DFT results

According to MACE-MPA-0+D3(BJ) (machine-learned potential), the Pb_Ge defect in Ge1 Sc2 Se4 (I4_1/amd, No. 141) (substituted fraction x = 1/4) has a substitution energy E_sub of -0.24 eV.